According to PBE+D3(BJ), Pt3Ni2Ge2Si3 (Cmmm) (at 8 GPa) has a computed band gap of 0.0 eV. At the PBEsol level, HfSnO4 (#65) (+1.6% equibiaxial strain in (010), other strain components zero) shows a static k value of 19. At the PBEsol level, a two-dimensional (2D) nanosheet of In5GaSe6 shows an a-axis length of 6.848 Å, a ⟨d_NN⟩ of 2.577 Å and a vertical height h between the lowest and highest atoms of 5.244 Å. At the PET-OMat-S (machine-learned potential) level, MgCdNF (#156) (remark: without LO-TO splitting) shows a top zone-centre optical mode of 549 1/cm. At the PBEsol level, In2Fe2CSe (#99) (ε_biax = -1.6% in the (001) plane) shows an electronic DOS in a window of about ±0.2 eV centered on the Fermi energy of 0.522 states/eV per atom, an E_strained − E_unstrained of 6.370 meV per atom and an average in-plane stress (σ_xx + σ_yy)/2 (tensile > 0) of -3.591 GPa. At the PBEsol level, Hf2ZrGeSe8 (#160) shows a D_calc of 7.432 g/cm^3, a ⟨d_NN⟩ of 2.674 Å, an a-axis length of 4.924 Å, a unit cell dimension c of 36.79 Å and a mean distance between the Se site and its first-shell neighbors of 3.000 Å. At the PBE0@PBE level, a sheet of AlN (+1.6% uniaxial strain along a shortest lattice vector) shows an EA of 1.8 eV. According to PET-OMat-S (machine-learned potential), PbGe2Te2Se (#1) (remark: without LO-TO splitting) has a top zone-centre optical mode of 178 1/cm. According to PET-MAD-S 1.6 (machine-learned potential), Cd5Ga3 (#47) (ε_biax = +2% in the (010) plane) has an E_strained − E_unstrained of 2.919 meV per atom and an average in-plane stress (σ_xx + σ_yy)/2 (tensile > 0) of 1.072 GPa. At the PBE level, HgZnSeTe (P3m1) shows a ΔE_f of -0.4 eV per atom. At the PBEsol level, Y4As2Se3 (#187) shows a C44 of 16.74 GPa, a Poisson's ratio (Voigt–Reuss–Hill average) of 0.331, an aggregate compressional wave velocity V_P of 4.224 km/s, a transverse elastic wave velocity in the polycrystal of 2.124 km/s and a θ_D from elastic constants of 237.5 K. According to GFN1-xTB (tight binding), ordered Si0.5Sn0.5 (#44) (ε_biax = +1.2% in the (001) plane) has an atomic volume of 27 Å³ per atom.